| formula | symmetry | method | remark | volume [Å³/atom] |
|---|---|---|---|---|
| Ag-Sn compound AgSn2 | Fm-3m | DFT (r2SCAN) | - | 25 |
| ordered FeSe1.5S0.5 | Pm | DFT-PBEsol | - | 15 |
| LiPd2Si | Fm-3m | DFT-PBEsol | - | 13 |
| TiSiO4 (titanium orthosilicate) | F-43m | LAK | doubtful: the cell's symmetry or starting geometry may have kept it from a lower structure | 21 |